{"formula": "monoclinic Pt3TaTeSe7", "sg": "Pm", "case": "isolated sheet, layer number N = 1", "xc": "r2SCAN+D3(BJ)", "density of states within about 0.2 eV of the Fermi level [states/eV per atom]": 0.370}
{"formula": "orthorhombic SrMgPtGa2(100) surface", "sg": "Imm2", "case": "thickness t = 8.7 Å", "xc": "r2SCAN+SOC", "density of states within about 0.2 eV of the Fermi level [states/eV per atom]": 0.618}
{"formula": "tetragonal Ta4AlSi(100) surface", "sg": "I422", "case": "thickness t = 9.3 Å", "xc": "DFT-LDA", "density of states within about 0.2 eV of the Fermi level [states/eV per atom]": 0.835}
{"formula": "cubic IrRhZnAl", "sg": "F-43m", "xc": "optB88-vdW", "density of states within about 0.2 eV of the Fermi level [states/eV per atom]": 0.270, "mean Fermi velocity [10⁵ m/s]": 8.596, "shear modulus (Hill average) [GPa]": 96.87, "Young's modulus (Hill average) [GPa]": 250.1, "elastic constant C11 [GPa]": 309.8, "elastic constant C12 [GPa]": 143.7}